Computed values

An ordered monolayer of the alcohol C4H10O (R-OH → RO* + ½ H2, R = butyl) on pristine (110) facet of Mo (molecules packed at 4.09 per nm², 2 to a cell) was studied in rev-vdW-DF2 (remark: this kind of calculation missed its lab check; such tilts were far too large), where its mean tilt of the tails from the surface normal equals 44 degrees.
An ordered monolayer of the alcohol C10H5F17O (R-OH → RO* + ½ H2, R = 1H,1H,2H,2H-perfluorodecyl) on pristine (111) facet of Rh (molecules packed at 3.22 per nm², 2 to a cell) was studied in rev-vdW-DF2 (remark: this kind of calculation missed its lab check; such tilts were far too large), where its mean tilt of the tails from the surface normal equals 36.5 degrees.
An ordered monolayer of the amine C6H7N (R-NH2 → RNH2*, R = phenyl) on bare La2O3(0001) in its hexagonal polymorph (molecules packed at 3.74 per nm², 2 to a cell) was studied in rev-vdW-DF2 (remark: this kind of calculation missed its lab check; such tilts were far too large), where its mean tilt of the tails from the surface normal equals 50 degrees.
Within rev-vdW-DF2, an ordered monolayer of the carboxylic acid C5H10O2 (R-COOH → RCOO* + ½ H2, R = butyl) on bare ZrN(100) (3.82 molecules per nm², 2 per cell) (remark: this kind of calculation missed its lab check; such tilts were far too large) is found to have a mean tilt of the tails from the surface normal of 58 degrees.
An ordered monolayer of the carboxylic acid C7HF5O2 (R-COOH → RCOO* + H*, R = pentafluorophenyl, H* on a surface anion) on (001) face of bare monoclinic WO3 (molecules packed at 3.69 per nm², 2 to a cell) was studied in rev-vdW-DF2 (remark: this kind of calculation missed its lab check; such tilts were far too large; protons moved, so the layer isn't quite the equation's product), where its mean tilt of the tails from the surface normal equals 24.5 degrees.
Within rev-vdW-DF2, an ordered monolayer of the alkyne C12H5F17 (R-C≡CH → RCC* + ½ H2, R = 1H,1H,2H,2H-perfluorodecyl) on bare RuAl(110) (3.19 molecules per nm², 2 per cell) (remark: this kind of calculation missed its lab check; r2SCAN+rVV10's magnetism here may be an artefact; such tilts were far too large) is found to have a mean tilt of the tails from the surface normal of 40 degrees.
Within rev-vdW-DF2, an ordered monolayer of the phosphonic acid C12H27O3P (R-PO(OH)2 → RPO3* + H2, R = dodecyl) on pristine (111) facet of Pt (molecules packed at 4.28 per nm², 2 to a cell) (remark: this kind of calculation missed its lab check; such tilts were far too large) is found to have a mean tilt of the tails from the surface normal of 42 degrees.
Within rev-vdW-DF2, an ordered monolayer of the thiol C18H38S (R-SH → RS* + H*, R = octadecyl, H* on a surface anion) on clean β-Ga2O3(010) slab (molecules packed at 2.91 per nm², 2 to a cell) (remark: this kind of calculation missed its lab check; such tilts were far too large) is found to have a mean tilt of the tails from the surface normal of 59 degrees.
Within rev-vdW-DF2, an ordered monolayer of the amine C18H39N (R-NH2 → RNH2*, R = octadecyl) on clean wz-ZnO(10-10) surface (molecules packed at 4.47 per nm², 3 to a cell) (remark: this kind of calculation missed its lab check; such tilts were far too large) is found to have a mean tilt of the tails from the surface normal of 40 degrees.
An ordered monolayer of the alcohol C18H38O (R-OH → RO* + H*, R = octadecyl, H* on a surface anion) on bare GaN(10-10) (4.06 molecules per nm², 2 per cell) was studied in rev-vdW-DF2 (remark: this kind of calculation missed its lab check; such tilts were far too large), where its mean tilt of the tails from the surface normal equals 46 degrees.
Within rev-vdW-DF2, an ordered monolayer of the amine C8H19N (R-NH2 → RNH2*, R = octyl) on pristine (110) facet of Ta (molecules packed at 3.72 per nm², 2 to a cell) (remark: this kind of calculation missed its lab check; such tilts were far too large) is found to have a mean tilt of the tails from the surface normal of 50.5 degrees.
An ordered monolayer of the thiol C6H6S (R-SH → RS* + ½ H2, R = phenyl) on bare Ti(0001) (3.85 molecules per nm², 2 per cell) was studied in rev-vdW-DF2 (remark: this kind of calculation missed its lab check; r2SCAN+rVV10's magnetism here may be an artefact; such tilts were far too large; a ring has leant over, and binds through its carbons; a packing with broken molecules is lower, so the layer may not last; without spin, though the layer may be magnetic), where its mean tilt of the tails from the surface normal equals 48.5 degrees.
An ordered monolayer of the sulfonic acid C12H26O3S (R-SO3H → RSO3* + H*, R = dodecyl, H* on a surface anion) on bare TiO2(110) in the rutile structure (molecules packed at 3.49 per nm², 2 to a cell) was studied in rev-vdW-DF2 (remark: this kind of calculation missed its lab check; sensitive to the slab's thickness; such tilts were far too large), where its mean tilt of the tails from the surface normal equals 51.5 degrees.